Simulation summary

Within LAK with a full core hole on r2SCAN geometries, an O atom (neighbours Ga at 1.83 Å (which has 4 O), In at 2.08 Å (5 O), Zn at 2.18 Å (4 O), In at 2.36 Å (6 O)) in amorphous InGaZnO4 of low density (5.24 g/cm³) (defect-free, quenched sample 3, 1 eV broadening, energy scale calibrated to ZnO's measured peak) (remark: not checked against measurements; a learned potential made the glass) is found to have a peak cross-section of the O K-edge absorption (1st of 3 peaks) of 0.84 Mb, a peak cross-section of the O K-edge absorption (2nd of 3 peaks) of 0.73 Mb and a peak cross-section of the O K-edge absorption (3rd of 3 peaks) of 0.77 Mb.